compound, space group, case, theory, remark, result, measured
ZrSnO4, "Cmmm, orthorhombic", -, BSE on r²SCAN, -, linear dichroism at the O 1s absorption edge 2.20 Mb; BSE core-exciton binding energy of the first O K-edge peak -0.3 eV, -
BaLaO, P4/nmm, -, r²SCAN+rVV10, -, formation enthalpy -2.03 eV atom⁻¹, -
K2TeOF4, "Cmcm, orthorhombic", -, perturbation theory for the dielectric response (r²SCAN), -, high-frequency dielectric constant ε∞ used in the polaron model 2.36, -
HoTaC2, "R-3m, rhombohedral", -, "r²SCAN, from the optical spectrum", -, Drude plasma frequency 3.38 eV, -
YAuGe, "P63mc, hexagonal", -, r²SCAN, -, ρ_calc 9.48 g/cc; ΔE vs. competing phases -98 meV/atom; atomization energy per atom 4.73 eV atom⁻¹; total density of states (TDOS) at EF 0.13 per eV per atom, -
beta-Ga2O3, C2/m, -, "r²SCAN with independent particles and HSE06's gap, where absorption reaches 1 per μm", -, absorption onset (α = 1 μm⁻¹) 4.28 eV, -
Y3In2Ga3O12 garnet, -, -, "an independent-particle absorption spectrum (r²SCAN, shifted to HSE06's gap)", 0.38 eV above the gap, absorption onset (α = 1 μm⁻¹) 4.94 eV, -
V4SiC2, "Cmcm, orthorhombic", -, r²SCAN, -, ρ_calc 5.59 g/cc; ΔE vs. competing phases 54 meV/atom; atomization energy per atom 6.11 eV atom⁻¹; total density of states (TDOS) at EF 0.53 per eV per atom, -
ZnGaSnSb3, "I-42d, tetragonal", -, r²SCAN+rVV10, -, ρ_calc 5.68 g/cc; ΔE vs. competing phases 3 meV/atom; atomization energy per atom 2.88 eV atom⁻¹, -
AgScS2, P-3m1, -, r²SCAN, -, net magnetic moment μ 0.00 Bohr magnetons per atom, -
BaCrF7, "P21/c, monoclinic", -, r²SCAN, -, cell volume per atom 14.2 Å^3/atom, -
skutterudite Ge3Ir2Se3, -, -, r²SCAN, -, ρ_calc 8.73 g/cc; ΔE vs. competing phases -84 meV/atom; atomization energy per atom 4.71 eV atom⁻¹, "IrGe1.5Se1.5 (alloy, skutterudite-type): density = 8.89 g/cm³ (298 K, X-ray diffraction)"
LaPN2, C2/c, -, HSE, -, calculated minimum direct energy gap 2.58 eV; calculated band-gap energy (incl. SOC) 1.86 eV; ρ_calc 4.71 g/cc; ΔE vs. competing phases 226 meV/atom, -
Sc3SbO, "Pm-3m, cubic", -, r²SCAN+rVV10, -, calculated electronic band gap 0.00 eV, -
BaMg2O3, C2/m, temperature: 300, r²SCAN, -, "highest principal lattice thermal conductivity (LTC) at 300 K from an r2SCAN phonon BTE calculation 7.17 W/mK; average LTC at 300 K excluding isotope scattering, from r2SCAN Boltzmann transport calculations 5.32 W/mK; r2SCAN BTE 4ph share of heat-carrying phonon scattering at T = 300 K 12.9 %; Λ50 at 300 K (phonon BTE, r2SCAN) 10.7 nm; lattice thermal conductivity along the a axis at 300 K from the Boltzmann transport equation with r2SCAN 4.52 W/mK; phonon thermal conductivity along b at 300 K from r²SCAN Boltzmann transport calculations 7.17 W/mK", -
(31-2) Tm4ZrN5 surface, "C2/m, monoclinic", -, r²SCAN, -, work function φ 1.97 eV, -